Relaxed structures from a DFT study of Mn on Al's site at the antiphase boundary on (112) in NiAl (Pm-3m)

They can include metastable forms and reference structures, such as a clean host or a free molecule. Learned potentials proposed many of the starting structures, and made any amorphous part.

A guest at one site (Al83MnNi84, net moment 4.7 μB), relaxed in r2SCAN:
168
Lattice="8.1003 0 0 0 9.9208 0 -2.0251 -2.4997 24.6949" pbc="T T T"
Mn 2.025 0.836 0.51
Al 6.075 0.836 0.509
Ni 6.075 3.316 0.514
Ni 2.025 3.35 0.513
Al 2.025 5.797 0.509
Al 6.075 5.797 0.509
Ni 2.025 8.244 0.512
Ni 6.075 8.279 0.512
Ni -0.024 1.673 1.696
Ni 4.075 1.674 1.696
Al -0.003 4.148 1.681
Al 4.053 4.148 1.681
Ni -0.002 6.628 1.679
Ni 4.053 6.628 1.679
Al 0.013 9.115 1.671
Al 4.037 9.115 1.671
Al 2.026 2.477 2.835
Al 6.076 7.457 2.845
Ni 2.025 -0.003 2.884
Ni 6.075 0.013 2.85
Al 6.076 2.497 2.858
Ni 2.025 4.965 2.853
Ni 6.076 4.98 2.853
Al 2.025 7.445 2.852
Al -0.002 0.836 4.026
Al 4.053 0.836 4.026
Ni 0.002 3.313 4.015
Ni 4.049 3.313 4.015
Al 0.001 5.798 4.02
Al 4.05 5.799 4.02
Ni 0 8.275 4.013
Ni 4.051 8.275 4.013
Ni 2.026 1.666 5.191
Ni 6.076 1.67 5.198
Al 2.026 4.145 5.184
Al 6.076 4.15 5.185
Ni 2.026 6.624 5.193
Ni 6.076 6.632 5.188
Al 2.025 9.104 5.194
Al 6.076 9.11 5.186
Ni -0.001 0.018 6.365
Ni 4.052 0.018 6.365
Al 0.001 2.492 6.366
Al 4.05 2.492 6.366
Ni 0.001 4.978 6.359
Ni 4.05 4.978 6.358
Al 0 7.452 6.364
Al 4.051 7.453 6.364
Al 2.025 0.845 7.528
Al 6.075 0.847 7.529
Ni 2.026 3.327 7.51
Ni 6.076 3.33 7.51
Al 2.025 5.805 7.527
Al 6.075 5.807 7.525
Ni 2.026 8.288 7.513
Ni 6.076 8.29 7.511
Al 0 -0.843 8.705
Al 4.05 -0.843 8.705
Ni 0.001 1.649 8.733
Ni 4.05 1.649 8.733
Al 0.001 4.118 8.703
Al 4.05 4.118 8.703
Ni 0 6.61 8.732
Ni 4.05 6.61 8.732
Ni 2.025 0.046 9.816
Ni 6.075 0.046 9.816
Al 2.025 2.559 9.841
Al 6.076 2.559 9.841
Ni 2.025 5.006 9.816
Ni 6.076 5.007 9.813
Al 2.025 7.519 9.843
Al 6.076 7.519 9.841
Al 0 0.67 10.991
Al 4.05 0.67 10.991
Al -0.001 5.63 10.99
Al 4.051 5.63 10.99
Ni 0 3.139 11.107
Ni 4.051 3.139 11.107
Ni -0.001 8.099 11.108
Ni 4.051 8.099 11.108
Ni 2.025 -0.656 12.271
Ni 6.075 -0.654 12.27
Ni 2.025 4.305 12.27
Ni 6.075 4.307 12.269
Al 2.025 1.813 12.387
Al 6.075 1.815 12.387
Al 2.025 6.773 12.388
Al 6.075 6.775 12.388
Al 0 -0.076 13.536
Al 4.05 -0.077 13.536
Al 0 4.884 13.536
Al 4.05 4.884 13.537
Ni 0 2.437 13.562
Ni 4.05 2.436 13.562
Ni 0 7.398 13.563
Ni 4.05 7.397 13.563
Ni 2.025 0.833 14.644
Ni 6.075 0.834 14.644
Ni 2.025 5.793 14.645
Ni 6.075 5.794 14.645
Al 2.025 3.325 14.674
Al 6.075 3.325 14.674
Al 2.025 8.285 14.674
Al 6.075 8.286 14.674
Al 0 1.637 15.85
Ni 0 -0.846 15.866
Ni 4.05 -0.847 15.865
Al 4.05 1.636 15.85
Ni 0 4.114 15.866
Ni 4.05 4.112 15.868
Al 0 6.597 15.85
Al 4.05 6.596 15.851
Al 2.025 -0.01 17.011
Al 6.075 -0.01 17.011
Ni 2.025 2.463 17.017
Ni 6.074 2.463 17.017
Al 2.025 4.95 17.013
Al 6.075 4.95 17.013
Ni 2.025 7.424 17.016
Ni 6.075 7.424 17.016
Al 0 -1.667 18.19
Al 4.05 -1.667 18.189
Ni -0.001 0.814 18.183
Ni 4.05 0.813 18.185
Al 0 3.295 18.191
Al 4.05 3.293 18.193
Ni -0.001 5.775 18.186
Ni 4.05 5.772 18.186
Ni 2.026 -0.831 19.358
Ni 6.074 -0.831 19.358
Al 2.025 1.645 19.357
Al 6.075 1.645 19.357
Ni 2.024 4.13 19.364
Ni 6.075 4.13 19.364
Al 2.024 6.605 19.355
Al 6.076 6.605 19.355
Al 0 -0.004 20.52
Al 4.05 -0.009 20.527
Ni 0 2.476 20.523
Ni 4.05 2.468 20.528
Al 4.05 4.95 20.528
Al 0 4.955 20.529
Ni 0 7.433 20.525
Ni 4.05 7.429 20.519
Al 2.027 -1.663 21.691
Al 6.072 -1.663 21.691
Ni 2.025 0.815 21.699
Ni 6.074 0.815 21.699
Al 2.024 3.295 21.697
Al 6.075 3.295 21.698
Ni 2.023 5.778 21.697
Ni 6.076 5.778 21.697
Ni 0 -0.827 22.832
Ni 4.05 -0.841 22.864
Al 0 1.646 22.863
Al 4.05 1.634 22.87
Ni 0 4.127 22.862
Ni 4.05 4.112 22.861
Al 0 6.614 22.88
Al 4.05 6.595 22.858
Al 2.012 -0.022 24.043
Al 6.088 -0.023 24.043
Ni 2.027 2.464 24.035
Ni 6.073 2.464 24.035
Al 2.028 4.944 24.033
Al 6.072 4.944 24.033
Ni 2.049 7.418 24.017
Ni 6.05 7.418 24.017

A guest at one site (Al83MnNi84, net moment 4.6 μB), relaxed in r2SCAN:
168
Lattice="8.1003 0 0 0 9.9208 0 -2.0251 -2.4997 24.6949" pbc="T T T"
Al 2.025 0.838 0.509
Al 6.076 0.837 0.51
Ni 2.025 3.319 0.511
Ni 6.075 3.319 0.512
Al 2.025 5.798 0.509
Al 6.075 5.798 0.51
Ni 2.025 8.279 0.514
Ni 6.075 8.279 0.514
Ni 0 1.663 1.679
Ni 4.05 1.662 1.678
Al 0 4.144 1.678
Al 4.05 4.143 1.679
Ni 0 6.623 1.678
Ni 4.05 6.622 1.68
Al 0 9.104 1.68
Al 4.05 9.103 1.68
Al 2.026 2.49 2.847
Al 6.075 2.49 2.848
Al 6.076 7.45 2.85
Al 2.025 7.45 2.85
Ni 2.025 0.01 2.852
Ni 6.076 0.01 2.851
Ni 2.025 4.971 2.85
Ni 6.075 4.97 2.85
Al 0 0.837 4.021
Al 4.05 0.836 4.019
Ni 0 3.315 4.012
Ni 4.05 3.313 4.014
Al 0 5.799 4.019
Al 4.05 5.797 4.023
Ni 0 8.276 4.017
Ni 4.05 8.272 4.017
Ni 2.027 1.669 5.187
Ni 6.075 1.669 5.187
Al 6.075 4.15 5.186
Al 2.026 4.15 5.186
Ni 2.025 6.631 5.192
Ni 6.076 6.631 5.193
Al 2.025 9.11 5.186
Al 6.076 9.11 5.186
Ni 0 0.022 6.368
Ni 4.051 0.017 6.36
Al 0 2.499 6.355
Al 4.051 2.492 6.363
Ni 0 4.986 6.358
Ni 4.051 4.978 6.367
Al 0 7.459 6.366
Al 4.05 7.452 6.37
Al 2.029 0.847 7.523
Al 6.072 0.847 7.523
Ni 2.026 3.327 7.513
Ni 6.075 3.327 7.513
Al 2.026 5.808 7.529
Al 6.074 5.807 7.529
Ni 2.02 8.293 7.515
Ni 6.081 8.293 7.515
Al 0 -0.822 8.739
Al 4.05 -0.847 8.702
Ni 4.051 1.648 8.733
Ni 0 1.663 8.691
Al 0 4.128 8.696
Al 4.05 4.11 8.707
Ni 0 6.621 8.722
Ni 4.05 6.602 8.739
Ni 2.035 0.047 9.812
Ni 6.064 0.046 9.813
Al 2.011 2.547 9.847
Al 6.091 2.547 9.848
Ni 2.021 5.001 9.82
Ni 6.079 5.001 9.82
Al 2.021 7.52 9.845
Al 6.079 7.52 9.845
Mn 0 0.728 11.043
Al 4.05 0.659 10.994
Al 4.05 5.613 10.99
Al 0 5.659 10.983
Ni 4.05 3.128 11.096
Ni 0.001 3.22 11.1
Ni 0 8.098 11.122
Ni 4.05 8.077 11.095
Ni 2.059 -0.688 12.276
Ni 6.04 -0.689 12.276
Ni 2.04 4.294 12.277
Ni 6.061 4.293 12.277
Al 2.017 1.792 12.381
Al 6.083 1.79 12.381
Al 2.032 6.758 12.39
Al 6.069 6.758 12.39
Al -0.001 -0.087 13.499
Ni 4.05 2.434 13.547
Al 0 4.876 13.526
Al 4.05 4.889 13.544
Al 4.05 -0.064 13.552
Ni 0 2.431 13.556
Ni 0 7.384 13.559
Ni 4.05 7.414 13.557
Ni 2.024 5.79 14.647
Ni 6.076 5.789 14.648
Ni 2.021 0.829 14.65
Ni 6.079 0.829 14.651
Al 2.028 3.32 14.669
Al 6.072 3.319 14.669
Al 2.023 8.282 14.675
Al 6.077 8.281 14.675
Ni 0 -0.844 15.85
Al 0 1.633 15.847
Al 4.05 1.636 15.847
Al 0 6.594 15.85
Al 4.05 6.596 15.849
Ni 4.05 -0.85 15.873
Ni 0 4.106 15.858
Ni 4.05 4.111 15.868
Al 2.023 -0.013 17.013
Al 6.077 -0.013 17.013
Ni 2.024 2.462 17.015
Ni 6.076 2.462 17.015
Al 2.024 4.948 17.012
Al 6.076 4.948 17.012
Ni 2.024 7.422 17.016
Ni 6.076 7.421 17.017
Al 0 -1.665 18.186
Al 4.05 -1.669 18.193
Ni 0 0.815 18.186
Ni 4.05 0.812 18.182
Al 0 3.294 18.19
Al 4.05 3.292 18.191
Ni 0 5.774 18.186
Ni 4.05 5.772 18.186
Ni 2.024 -0.832 19.363
Ni 6.076 -0.832 19.362
Al 2.025 1.645 19.356
Al 6.075 1.645 19.356
Ni 2.024 4.129 19.362
Ni 6.076 4.13 19.362
Al 2.025 6.606 19.357
Al 6.075 6.606 19.357
Al 0 -0.006 20.527
Al 4.05 -0.008 20.527
Ni 0 2.473 20.525
Ni 4.05 2.471 20.525
Al 0 4.954 20.528
Al 4.05 4.953 20.528
Ni 0 7.434 20.526
Ni 4.05 7.431 20.527
Al 2.025 -1.661 21.697
Al 6.075 -1.662 21.697
Ni 2.025 0.819 21.697
Ni 6.075 0.819 21.698
Al 2.025 3.299 21.697
Al 6.075 3.299 21.697
Ni 2.025 5.78 21.698
Ni 6.075 5.78 21.698
Ni 0 -0.836 22.863
Ni 4.05 -0.837 22.864
Al 0 1.645 22.866
Al 4.05 1.644 22.867
Ni 0 4.125 22.863
Ni 4.05 4.123 22.864
Al 0 6.605 22.867
Al 4.05 6.604 22.868
Al 2.025 -0.009 24.035
Al 6.075 -0.009 24.036
Ni 2.025 2.471 24.035
Ni 6.075 2.471 24.035
Al 2.025 4.952 24.037
Al 6.075 4.952 24.036
Ni 2.025 7.432 24.036
Ni 6.075 7.432 24.036

A guest at one site (Al83MnNi84, net moment 4.6 μB), relaxed in r2SCAN:
168
Lattice="8.1003 0 0 0 9.9208 0 -2.0251 -2.4997 24.6949" pbc="T T T"
Al 2.025 0.833 0.508
Al 6.075 0.833 0.508
Ni 2.025 3.314 0.511
Ni 6.075 3.314 0.51
Al 2.025 5.793 0.509
Al 6.075 5.793 0.509
Ni 2.025 8.273 0.512
Ni 6.075 8.273 0.512
Ni 0 1.655 1.676
Ni 4.05 1.655 1.676
Al 0 4.136 1.677
Al 4.05 4.136 1.677
Ni 0 6.615 1.678
Ni 4.051 6.615 1.678
Al 0 9.096 1.678
Al 4.05 9.096 1.678
Ni 2.025 0 2.848
Ni 6.075 -0.002 2.847
Al 2.025 2.479 2.845
Al 6.076 2.48 2.844
Ni 2.025 4.96 2.848
Al 2.025 7.439 2.847
Al 6.076 7.439 2.848
Ni 6.075 4.961 2.85
Al 0.001 0.824 4.014
Al 4.05 0.824 4.014
Ni 0 3.301 4.009
Ni 4.05 3.301 4.01
Al 0.001 5.783 4.02
Al 4.05 5.784 4.02
Ni 0.001 8.262 4.014
Ni 4.05 8.262 4.013
Ni 2.025 1.654 5.187
Ni 6.076 1.651 5.18
Al 2.025 4.135 5.182
Al 6.076 4.133 5.184
Ni 2.025 6.617 5.188
Ni 6.076 6.612 5.191
Al 2.025 9.096 5.181
Al 6.075 9.092 5.181
Ni 0.002 0 6.353
Ni 4.049 0 6.353
Al -0.002 2.476 6.354
Al 4.052 2.476 6.354
Ni 0 4.956 6.365
Ni 4.05 4.956 6.364
Al 0.001 7.432 6.36
Al 4.05 7.432 6.36
Al 2.025 0.84 7.535
Al 6.075 0.816 7.513
Ni 2.025 3.312 7.498
Ni 6.076 3.306 7.509
Al 2.025 5.791 7.522
Al 6.075 5.776 7.53
Ni 2.025 8.28 7.502
Ni 6.075 8.257 7.504
Al -0.004 -0.865 8.694
Al 4.055 -0.865 8.694
Ni -0.022 1.623 8.698
Ni 4.072 1.623 8.698
Al 0.017 4.086 8.718
Al 4.034 4.086 8.718
Ni -0.005 6.585 8.725
Ni 4.055 6.585 8.725
Ni 2.025 -0.014 9.803
Ni 6.076 0.013 9.811
Al 6.075 2.523 9.83
Ni 2.025 5.022 9.818
Ni 6.076 4.968 9.822
Al 2.025 7.493 9.829
Al 6.075 7.49 9.836
Mn 2.025 2.517 9.895
Al 0.01 0.684 10.972
Al 4.04 0.684 10.971
Al -0.003 5.634 10.992
Al 4.053 5.633 10.992
Ni -0.046 3.156 11.131
Ni 4.097 3.156 11.131
Ni -0.001 8.107 11.098
Ni 4.052 8.106 11.098
Ni 2.025 -0.634 12.267
Ni 6.075 -0.641 12.271
Ni 2.025 4.324 12.273
Ni 6.075 4.333 12.296
Al 2.026 1.842 12.385
Al 6.075 1.829 12.39
Al 2.026 6.794 12.385
Al 6.075 6.793 12.395
Al -0.002 -0.055 13.531
Al 4.051 -0.055 13.532
Al 0.002 4.904 13.544
Al 4.048 4.905 13.544
Ni 0 2.456 13.575
Ni 4.05 2.457 13.576
Ni 0.001 7.417 13.564
Ni 4.049 7.418 13.565
Ni 6.075 0.85 14.649
Ni 2.025 0.854 14.639
Ni 2.025 5.816 14.644
Al 2.025 3.344 14.681
Al 6.075 3.343 14.683
Ni 6.075 5.813 14.654
Al 2.025 8.307 14.673
Al 6.075 8.304 14.676
Ni 0.001 -0.828 15.866
Ni 4.049 -0.828 15.866
Al 0.001 1.652 15.856
Al 4.049 1.652 15.856
Ni 0.001 4.131 15.875
Ni 4.049 4.131 15.875
Al 0.001 6.614 15.853
Al 4.049 6.614 15.853
Al 2.025 0.006 17.013
Al 6.075 0.003 17.015
Ni 2.025 2.48 17.022
Ni 6.075 2.477 17.021
Al 2.025 4.966 17.017
Al 6.075 4.964 17.018
Ni 2.025 7.44 17.016
Ni 6.075 7.437 17.017
Al -0.001 -1.654 18.192
Al 4.05 -1.654 18.192
Ni 0 0.825 18.19
Ni 4.05 0.825 18.189
Al -0.001 3.306 18.197
Al 4.05 3.305 18.197
Ni 0 5.786 18.189
Ni 4.049 5.786 18.189
Ni 2.025 -0.821 19.363
Ni 6.075 -0.822 19.364
Al 2.025 1.655 19.36
Al 6.075 1.654 19.36
Ni 2.025 4.14 19.366
Ni 6.075 4.139 19.366
Al 2.025 6.617 19.358
Al 6.075 6.616 19.358
Al -0.001 -0.001 20.53
Al 4.05 0 20.529
Ni 0 2.479 20.529
Ni 4.05 2.479 20.529
Al 0 4.96 20.53
Al 4.05 4.96 20.53
Ni 0 7.439 20.526
Ni 4.05 7.44 20.527
Al 2.025 -1.657 21.698
Al 6.075 -1.657 21.698
Ni 2.025 0.824 21.699
Ni 6.075 0.824 21.7
Al 2.025 3.303 21.699
Al 6.075 3.303 21.699
Ni 2.025 5.784 21.698
Ni 6.075 5.784 21.699
Ni 0.001 -0.835 22.864
Ni 4.05 -0.835 22.864
Al 0 1.645 22.868
Al 4.05 1.646 22.868
Ni 0 4.125 22.865
Ni 4.05 4.125 22.864
Al 0 6.606 22.867
Al 4.05 6.606 22.867
Al 2.025 -0.011 24.035
Al 6.075 -0.011 24.035
Ni 2.025 2.469 24.035
Ni 6.075 2.47 24.036
Al 2.025 4.95 24.036
Al 6.075 4.95 24.036
Ni 2.025 7.43 24.035
Ni 6.075 7.43 24.035

A guest at one site (Al83MnNi84, net moment 4.7 μB), relaxed in r2SCAN:
168
Lattice="8.1003 0 0 0 9.9208 0 -2.0251 -2.4997 24.6949" pbc="T T T"
Al 2.025 0.837 0.508
Al 6.075 0.837 0.507
Ni 2.025 3.318 0.513
Ni 6.075 3.318 0.513
Al 2.025 5.797 0.509
Al 6.076 5.798 0.509
Ni 2.025 8.278 0.512
Ni 6.075 8.278 0.512
Ni 0 1.662 1.678
Ni 4.05 1.663 1.677
Al 0 4.144 1.679
Al 4.05 4.144 1.68
Ni 0 6.622 1.678
Ni 4.051 6.623 1.678
Al 0 9.103 1.68
Al 4.05 9.104 1.676
Ni 2.026 0.011 2.846
Ni 6.075 0.011 2.846
Al 2.025 2.49 2.849
Al 6.076 2.49 2.849
Al 2.024 7.45 2.847
Al 6.077 7.45 2.847
Ni 2.025 4.971 2.851
Ni 6.076 4.971 2.851
Al 0 0.839 4.018
Al 4.05 0.838 4.018
Ni 0 3.316 4.013
Ni 4.05 3.313 4.015
Al 0 5.8 4.022
Al 4.05 5.797 4.018
Ni 0 8.276 4.02
Ni 4.05 8.274 4.006
Ni 2.027 1.669 5.192
Ni 6.075 1.669 5.192
Al 2.024 4.149 5.185
Al 6.077 4.149 5.185
Ni 2.024 6.631 5.19
Ni 6.077 6.631 5.19
Al 2.028 9.112 5.179
Al 6.073 9.112 5.179
Ni 0 0.026 6.346
Ni 4.051 0.021 6.359
Al 0 2.497 6.362
Al 4.051 2.49 6.366
Ni 0 4.986 6.363
Ni 4.05 4.976 6.356
Al 0 7.464 6.382
Al 4.05 7.45 6.354
Al 2.014 0.841 7.533
Al 6.086 0.841 7.533
Ni 2.029 3.329 7.511
Ni 6.072 3.329 7.511
Al 2.029 5.807 7.525
Al 6.072 5.807 7.525
Ni 2.051 8.283 7.495
Ni 6.049 8.283 7.495
Mn 0 -0.843 8.716
Al 4.05 -0.829 8.704
Ni 0 1.68 8.735
Ni 4.05 1.662 8.733
Al 0 4.119 8.704
Al 4.051 4.13 8.702
Ni 0 6.576 8.737
Ni 4.05 6.625 8.731
Ni 2.053 0.079 9.831
Ni 6.048 0.078 9.83
Al 2.03 2.578 9.845
Al 6.071 2.577 9.846
Ni 2.033 5.023 9.816
Ni 6.068 5.023 9.816
Al 2.011 7.544 9.836
Al 6.089 7.544 9.836
Al 0 0.636 10.971
Al 4.05 0.694 11.006
Al 0 5.604 10.995
Al 4.05 5.652 10.989
Ni 0 3.111 11.116
Ni 4.05 3.166 11.11
Ni 0 8.063 11.138
Ni 4.05 8.115 11.101
Ni 2.02 -0.664 12.27
Ni 6.08 -0.664 12.269
Ni 2.013 4.3 12.268
Ni 6.087 4.299 12.268
Al 2.009 1.806 12.384
Al 6.092 1.805 12.384
Al 2.016 6.768 12.383
Al 6.085 6.767 12.383
Al 0 -0.076 13.537
Al 4.05 -0.089 13.535
Ni 4.05 2.416 13.548
Al 0 4.886 13.546
Al 4.05 4.87 13.526
Ni 4.05 7.383 13.549
Ni 0 2.443 13.576
Ni 0 7.398 13.578
Ni 2.026 0.828 14.645
Ni 6.074 0.828 14.645
Ni 2.029 5.788 14.644
Ni 6.071 5.788 14.645
Al 2.029 3.319 14.672
Al 6.071 3.319 14.673
Al 2.027 8.279 14.674
Al 6.073 8.279 14.674
Al 4.05 1.632 15.847
Al 4.05 6.593 15.847
Ni 0 -0.852 15.867
Ni 4.05 -0.851 15.866
Al 0 1.629 15.854
Ni 0 4.105 15.869
Ni 4.05 4.111 15.862
Al 0 6.59 15.855
Al 2.025 -0.014 17.013
Al 6.075 -0.015 17.013
Ni 2.026 2.459 17.016
Ni 6.073 2.46 17.016
Al 2.026 4.946 17.012
Al 6.074 4.946 17.013
Ni 2.026 7.42 17.018
Ni 6.073 7.419 17.018
Al 0 -1.671 18.192
Al 4.05 -1.668 18.192
Ni 0 0.808 18.187
Ni 4.05 0.813 18.185
Al 0 3.289 18.193
Al 4.05 3.292 18.19
Ni 0 5.768 18.186
Ni 4.05 5.772 18.187
Ni 2.025 -0.833 19.363
Ni 6.075 -0.833 19.363
Al 2.025 1.643 19.357
Al 6.075 1.643 19.357
Ni 2.025 4.128 19.363
Ni 6.075 4.127 19.363
Al 2.025 6.604 19.357
Al 6.075 6.604 19.357
Al -0.001 -0.01 20.528
Al 4.05 -0.008 20.528
Ni 0 2.47 20.527
Ni 4.05 2.471 20.525
Al 0 4.951 20.529
Al 4.05 4.952 20.528
Ni 0 7.43 20.527
Ni 4.05 7.432 20.526
Al 2.025 -1.663 21.697
Al 6.075 -1.663 21.698
Ni 2.024 0.818 21.697
Ni 6.075 0.818 21.698
Al 2.025 3.297 21.698
Al 6.075 3.297 21.698
Ni 2.025 5.778 21.698
Ni 6.075 5.779 21.698
Ni 0 -0.838 22.864
Ni 4.05 -0.837 22.863
Al 0 1.643 22.867
Al 4.05 1.643 22.867
Ni 0 4.122 22.864
Ni 4.05 4.123 22.863
Al 0 6.603 22.867
Al 4.05 6.604 22.867
Al 2.025 -0.01 24.035
Al 6.075 -0.01 24.035
Ni 2.025 2.47 24.036
Ni 6.075 2.469 24.035
Al 2.025 4.951 24.035
Al 6.075 4.95 24.036
Ni 2.025 7.431 24.034
Ni 6.076 7.43 24.036

A guest at one site (Al83MnNi84, net moment 4.7 μB), relaxed in r2SCAN:
168
Lattice="8.1003 0 0 0 9.9208 0 -2.0251 -2.4997 24.6949" pbc="T T T"
Al 2.038 0.85 0.502
Al 6.063 0.85 0.502
Ni 2.001 3.33 0.531
Ni 6.1 3.331 0.531
Al 2.022 5.804 0.512
Al 6.079 5.804 0.512
Ni 2.023 8.285 0.514
Ni 6.078 8.285 0.513
Ni 0 1.666 1.679
Ni 4.051 1.651 1.712
Al 4.05 4.132 1.666
Al 0 4.152 1.689
Ni 0 6.633 1.681
Ni 4.051 6.619 1.681
Al 0 9.113 1.676
Al 4.05 9.1 1.683
Ni 2.025 0.013 2.85
Ni 6.076 0.013 2.85
Al 2.026 7.452 2.849
Al 6.075 7.452 2.849
Al 2.023 2.49 2.855
Al 6.078 2.49 2.855
Ni 2.027 4.971 2.852
Ni 6.074 4.972 2.852
Al 0 0.837 4.021
Al 4.05 0.832 4.028
Ni 0.001 3.315 4.022
Ni 4.051 3.311 4.015
Al 0 5.799 4.02
Al 4.05 5.794 4.019
Ni 0 8.276 4.012
Ni 4.051 8.269 4.017
Ni 2.024 1.668 5.195
Ni 6.077 1.668 5.195
Al 2.027 4.149 5.187
Al 6.075 4.149 5.187
Ni 2.026 6.628 5.189
Ni 6.075 6.628 5.189
Al 2.025 9.109 5.185
Al 6.076 9.109 5.185
Ni 0 0.019 6.361
Ni 4.051 0.018 6.363
Al 0 2.492 6.367
Al 4.051 2.492 6.366
Ni 0 4.98 6.36
Ni 4.051 4.978 6.36
Al 0 7.453 6.363
Al 4.051 7.452 6.365
Al 2.025 0.846 7.529
Al 6.076 0.846 7.528
Ni 2.026 3.329 7.511
Ni 6.076 3.33 7.511
Al 2.025 5.807 7.526
Al 6.075 5.807 7.526
Ni 2.025 8.289 7.511
Ni 6.076 8.29 7.51
Al 0 -0.842 8.703
Al 4.051 -0.843 8.704
Ni 0 1.649 8.734
Ni 4.05 1.649 8.733
Al 0 4.118 8.703
Al 4.051 4.118 8.703
Ni 0 6.61 8.732
Ni 4.05 6.61 8.733
Ni 2.025 0.045 9.816
Ni 6.076 0.047 9.816
Al 2.025 2.559 9.841
Al 6.075 2.559 9.841
Ni 2.025 5.006 9.814
Ni 6.076 5.007 9.815
Al 2.025 7.519 9.841
Al 6.076 7.52 9.841
Al 0 0.669 10.991
Al 4.05 0.668 10.99
Al 0 5.63 10.99
Al 4.05 5.629 10.99
Ni 0.001 3.138 11.107
Ni 4.05 3.137 11.107
Ni 0.001 8.098 11.108
Ni 4.05 8.098 11.107
Ni 2.025 -0.656 12.27
Ni 6.075 -0.657 12.27
Ni 2.025 4.304 12.27
Ni 6.074 4.304 12.269
Al 2.025 1.813 12.387
Al 6.075 1.812 12.386
Al 2.025 6.773 12.387
Al 6.075 6.772 12.387
Al 0 -0.078 13.536
Al 4.05 -0.078 13.536
Al -0.001 4.882 13.536
Al 4.05 4.883 13.536
Ni 0 2.435 13.561
Ni 4.05 2.436 13.561
Ni 0 7.394 13.562
Ni 4.05 7.396 13.563
Ni 2.025 0.832 14.644
Ni 6.075 0.832 14.643
Ni 2.025 5.792 14.644
Ni 6.075 5.792 14.645
Al 2.025 3.324 14.673
Al 6.075 3.324 14.673
Al 2.025 8.284 14.674
Al 6.075 8.284 14.674
Al 0 1.635 15.848
Al 4.05 1.636 15.848
Ni 0 -0.848 15.866
Ni 4.05 -0.848 15.866
Ni -0.001 4.112 15.866
Ni 4.05 4.113 15.866
Al 0 6.595 15.851
Al 4.05 6.595 15.851
Al 2.025 -0.011 17.011
Al 6.075 -0.011 17.01
Ni 2.025 2.464 17.014
Ni 6.075 2.462 17.016
Al 6.075 4.949 17.014
Al 2.025 4.95 17.012
Ni 2.025 7.424 17.017
Ni 6.075 7.422 17.017
Al 0.001 -1.668 18.19
Al 4.049 -1.668 18.19
Ni -0.002 0.813 18.182
Ni 4.051 0.813 18.181
Al 0 3.293 18.192
Al 4.05 3.293 18.192
Ni 0 5.774 18.188
Ni 4.049 5.774 18.187
Al 2.025 1.649 19.348
Ni 2.025 -0.83 19.362
Ni 6.075 -0.834 19.355
Al 6.075 1.644 19.356
Ni 2.025 4.133 19.36
Ni 6.075 4.126 19.365
Al 2.025 6.608 19.358
Al 6.075 6.603 19.356
Al -0.003 -0.009 20.522
Al 4.052 -0.009 20.522
Ni -0.001 2.468 20.527
Ni 4.051 2.468 20.527
Al 0 4.95 20.528
Al 4.049 4.95 20.528
Ni 0.001 7.43 20.525
Ni 4.048 7.431 20.525
Al 2.025 -1.651 21.71
Al 6.075 -1.67 21.688
Ni 2.025 0.83 21.665
Ni 6.075 0.815 21.698
Al 2.025 3.302 21.694
Al 6.075 3.289 21.701
Ni 2.025 5.783 21.696
Ni 6.075 5.769 21.696
Ni -0.024 -0.85 22.846
Ni 4.074 -0.849 22.846
Al 0.012 1.631 22.875
Al 4.037 1.631 22.875
Ni -0.002 4.117 22.863
Ni 4.053 4.117 22.863
Al -0.003 6.598 22.865
Al 4.053 6.598 22.865
Mn 2.025 -0.009 24.036
Al 6.075 -0.009 24.036
Ni 2.025 2.504 24.036
Ni 6.075 2.47 24.037
Al 2.025 4.951 24.036
Al 6.075 4.951 24.036
Ni 2.025 7.398 24.036
Ni 6.075 7.433 24.035
